Compound & Space group & Case & Method & Remark & Result \\
\hline
the gas-phase protolysis WOCl4 + CH3CH2OH → WO(CH3CH2O)Cl3 + HCl & - & - & ωB97X-D3(BJ) & - & W-Cl distance (reacting bond in the first reactant) 2.28 Å; W-Cl Mayer bond order (reacting bond in the first reactant) 1.10; Hirshfeld charge on the W in the first reactant 0.69 e; H-O distance (reacting bond in the second reactant) 0.96 Å; H-O Mayer bond order (reacting bond in the second reactant) 0.98 \\
Ga3AlP4 & P-43m & Ir on Al's site, an ordered alloy, in the growth that favours it most, with chemical potentials relative to the elements of -1.21 eV for Ir and -0.86 eV for Al & r2SCAN with HSE06 band edges & a lower state may be missing; not checked against measurements & formation energy with Fermi level at valence band top (charge +1) 1.85 eV; formation energy with Fermi level at valence band top (charge 0) 2.97 eV \\
ZrO$_{2}$ (polar orthorhombic, No. 29) doped with Sc on 6.25% of cation sites and H on 3.12% of anion sites & - & zero stress, single Zr$_{30}$Sc$_{2}$O$_{62}$H$_{2}$ SQS cell, homogeneous polarization switching with polar and spacer layers interchanged & DFT (PBEsol) & not checked against measurements & energy of the reversed state relative to the start, with the dopants left in place 18.9 meV per formula unit; spontaneous polarization (half the charge switched along c) 52.8 μC/cm² \\
fluorinated m-HfO$_{2}$(001) (7.6 bridging F nm⁻²) after exchange of 2.8 O nm⁻² for 2 F apiece & - & reaction O(surface) + F2(g) → 2 F(surface) + 1/2 O2(g), cell area 1.05 nm² & r2SCAN+rVV10 & not checked against measurements; a rebuilt layer, which a real surface needn't reach; the starting surface has a lower form & mean reaction energy (from zero up to this coverage) -5.04 eV \\
α-Al2O3 & R-3c & Pd on Al's site, charge -1, spin 1, about C3 symmetry, nucleus: O with 4 Al at 1.82 to 2.01 Å, 4.22 Å from the atom with the most spin, mean of 3 alike & DD-PBE0 on HSE06 geometries & the sign means little, as η is near 1 & quadrupole coupling eQVzz/h of ¹⁷O 2.19 MHz \\
pristine (10-10) face of AlN & - & ordered monolayer of the phosphonic acid C11H23O3P (R-PO(OH)2 → RPO3H* + H*, R = undec-10-enyl, H* on a surface anion), 1-molecule cell, 3.24 molecules/nm² & BEEF-vdW on rev-vdW-DF2 geometries & not checked against measurements; protons moved, so the layer isn't quite the equation's product & reaction energy per molecule (from the uncoated surface and the gas, negative if favourable) -6.90 eV \\
NH$_{2}$-covered α-cristobalite SiO$_{2}$(101) (coverage 4.9 nm⁻²) & - & reaction N-H* + MgCp2 → N-Mg(C5H5)* + CpH (first ligand exchange), simulation cell of area 1.63 nm² & rev-vdW-DF2//r2SCAN+rVV10 & r2SCAN+rVV10 missed its lab check on barriers; the surface is metastable, as it has a lower form & activation barrier (from the adsorbed state) 0.78 eV; transition-state energy (relative to the separated reactants) -0.14 eV; reverse barrier (from the adsorbed state) 0.42 eV; overall barrier (largest rise from any state to a later one, desorption included) 0.78 eV \\
a shorted capacitor of polar (Pca21) Hf0.5Zr0.5O2 (001) between W(110) electrodes & - & 8 cation planes thick, ordered alloy, bcc W strained to fit the film, abrupt single-domain model, polarization counted from cubic fluorite, with Pt in place of the metal of the electrode's first plane at its top interface, polarized toward the top interface, at the interface that the polarization points toward & r2SCAN+rVV10 & not checked against measurements; an electrode reconstructed; the film reconstructed here & areal density of contacts from the film's O to the electrode's Pt 5.0 per nm²; shortest length of contacts from the film's O to the electrode's Pt 2.20 Å; mean length of contacts from the film's O to the electrode's Pt 2.25 Å; areal density of contacts from the film's Hf to the electrode's Pt 12.6 per nm²; shortest length of contacts from the film's Hf to the electrode's Pt 2.71 Å; mean length of contacts from the film's Hf to the electrode's Pt 3.23 Å \\
B3-type ZnO:Ce with cation-site occupancies of 2.08% Ce and 2.08% compensating vacancies & - & fully relaxed, single Zn$_{46}$CeO$_{48}$ SQS & HSE06 on r2SCAN+rVV10 geometries & this method missed its lab check & calculated band gap (counting any defect levels) 2.5 eV \\
amorphous multicomponent oxide with In, Ga and Zn cations in a mole ratio of 1:2:1 & - & In atom (bonded to 5 O; 3.64 Å from the defect) at an O vacancy (charge +2; the missing O was bonded to 2 In and 1 Ga; nearest metals Ga at 2.4 Å, In at 2.4 Å, In at 2.4 Å, Zn at 3.0 Å and In at 3.6 Å) & HSE06 on r2SCAN geometries & such values missed their lab check, which had only other elements; a learned potential made the glass & quadrupole coupling C_Q of ¹¹⁵In -192 MHz \\
single-layer SnS-type SiGeS$_{2}$ with upper Si/S and lower Ge/S atoms & - & in a form with the cell's two metals shifted opposite ways, on the polar form's lattice & DFT-LDA & not checked against measurements; the gap closes away from the polar form, so it's sensitive to the k-mesh & energy relative to the polar form 278.99 meV per 4-atom cell \\
vanadium(IV) carbide & Fm-3m & under uniaxial tension along [111], all other stress components relaxed & RPBE & the same calculation in r2SCAN missed its lab check; in r2SCAN an instability sets in before the peak & ideal tensile strength (first peak of the true stress) 76.3 GPa \\
a shorted capacitor of polar (Pca21) Hf0.5Zr0.5O2 (111) between Pt(111) electrodes & - & 6 cation planes thick, ordered alloy, fcc Pt strained to fit the film, abrupt single-domain model, polarization counted from cubic fluorite, with 1 O added for each outermost cation at its top interface, at the bottom electrode & TASK on r2SCAN+rVV10 geometries & the same calculation in r2SCAN+rVV10 missed its lab check; an electrode reconstructed; includes any change in the interface's bonding & change in the electron barrier on polarization switching (pointing away from the electrode minus toward it) 0.25 eV \\
(0001)-oriented β-Si$_{3}$N$_{4}$ covered by NH$_{2}$ and NH species at respective areal densities of 6.0 and 6.0 per nm² & - & etch step (*N)ZrF3 + HCl(g) → *NH + ZrClF3(g) (HCl breaking the last Zr-N back bond; once the site has reacted with 2 HF; Zr in place of the reacting Si atom; the site also has a dative bond to *NH2), in-plane cell area of 1.50 nm² & r2SCAN+rVV10 & - & change in the cell's outward dipole (after the step, with any gaseous product gone, from the surface before the step) 0.67 e Å \\
gas-phase insertion Ti(CH3)2Cp2 + SiCl2 → Ti(SiCl2CH3)(CH3)Cp2 & - & - & ωB97X-D3(BJ) & - & Ti-C distance (broken bond, in the product) 3.80 Å; Ti-C Mayer bond order (broken bond, in the product) 0.00; Ti-Si distance (new bond in the product) 2.48 Å; Ti-Si Mayer bond order (new bond in the product) 0.82; Si-C distance (new bond in the product) 1.87 Å; Si-C Mayer bond order (new bond in the product) 1.17 \\
orthorhombic (Pca2_1) ZrO$_{2}$(001) ferroelectric capacitor with Au(111) electrodes at zero bias & - & film: 8 cation layers, single domain, electrodes: FCC Au strained to film, interfaces: abrupt, polarization reference: cubic fluorite & LDA on r2SCAN+rVV10 geometries & the same calculation in HSE06 missed its lab check; an electrode reconstructed & electron barrier (interface that the polarization points away from) 2.33 eV; electron barrier (interface that the polarization points toward) 2.49 eV; hole barrier (interface that the polarization points away from) 1.53 eV; hole barrier (interface that the polarization points toward) 1.37 eV \\
amorphous Si2N2O with 1.7 NH2, 3.4 OH and 3.4 NH per nm² & - & I atom (bonded to Hf; accepting an H bond from N; one of 3 alike) of intact adsorbed HfI4, coverage 0.85 per nm² & PBEsol ΔSCF on r2SCAN+rVV10 geometries & not checked against measurements; one small patch, and a learned potential made the glass; the surface is metastable, as it has a lower form; a bond of the surface opens & core-level I 3d5/2 binding-energy shift (relative to I bonded to Hf in gaseous HfI4) -2.50 eV \\
orthorhombic (Pca2_1) Hf$_{0.5}$Zr$_{0.5}$O$_{2}$(111) ferroelectric capacitor with Ru(0001) electrodes at zero bias & - & 6 cation planes thick, ordered alloy, hcp Ru strained to fit the film, abrupt single-domain model, polarization counted from cubic fluorite, with Mg in place of all the outermost cations and 1 O removed for each outermost cation at its top interface, at the bottom electrode & r2SCAN+rVV10 & this method missed its lab check; includes any change in the interface's bonding & change in the electron barrier on polarization switching (pointing away from the electrode minus toward it) -0.26 eV; effective screening length -0.040 Å \\
h-BN & P63/mmc & C on N's site next to Si on B's site, at the measured lattice, charge +1, spin 1/2, about Cs symmetry & PBEsol on HSE06 geometries & - & net spin on all the B atoms 0.10 electrons; net spin on all the C atoms 0.56 electrons; net spin on all the N atoms 0.32 electrons; net spin on all the Si atoms 0.02 electrons \\
the gas-phase ligand exchange IrCl3 + AlH(CH3)2 → IrHCl2 + Al(CH3)2Cl & - & - & CCSD(T)//ωB97X-D3(BJ) & not checked against measurements; a large T1 diagnostic; strong spin-orbit coupling is left out & reaction enthalpy at 298 K -195.9 kJ/mol \\
reaction AlH3(N(CH3)3)* → AlH3* + N(CH3)3* on Al/Ni-terminated NiAl(110) precovered with 2.4 dmap per nm² & - & 1.64 nm² cell, dmap: 1-dimethylamino-2-propoxide & rev-vdW-DF2 & this method missed its lab check on clean surfaces' barriers; the layer has a lower arrangement that the search missed; the barrier may be far too high, as the path may not begin at the reactant's lowest pose; any barrier to entering the layer is left out & energy of the transition state relative to the gas-phase reactant -0.85 eV \\
a single Ni adatom on Mo(211) & - & - & DFT (PBEsol) & the same calculation in r2SCAN+rVV10 missed its lab check on metal adatoms & adsorption energy from the free atom (negative if bound) -5.606 eV \\
splitting of chemisorbed CH$_{3}$C(CH)CH$_{3}$ into adsorbed CH$_{3}$C(C)CH$_{3}$ and a hydrogen adatom on Si-terminated Mo$_{5}$Si$_{3}$(110) & - & - & harmonic transition-state theory on rev-vdW-DF2 & this method missed its lab check on barriers & log10 of the forward rate constant in s⁻¹ (200 °C) 7.2; log10 of the forward rate constant in s⁻¹ (300 °C) 8.4; log10 of the forward rate constant in s⁻¹ (400 °C) 9.2; log10 of the backward rate constant in s⁻¹ (300 °C, per site at unit coverages) 4.8 \\
amorphous In-Ga-Zn oxide (In:Ga:Zn = 1:3:6) & - & In atom (bonded to 5 O and 1 H; to 5 O without the defect; 1.91 Å from the defect) at an O vacancy holding two H (charge 0; as two H on metals; the missing O was bonded to 1 Ga and 3 Zn; nearest metals Ga at 1.6 Å, Zn at 2.1 Å, Zn at 2.2 Å, Zn at 2.7 Å and Zn at 3.4 Å) & DFT (r2SCAN) & not checked against measurements; a learned potential made the glass; with the core hole its sign may differ & initial-state In 1s binding-energy shift (relative to its element's mean in the defect-free film) -0.38 eV; initial-state In 1s binding-energy shift (relative to the same atom without the defect) -0.34 eV \\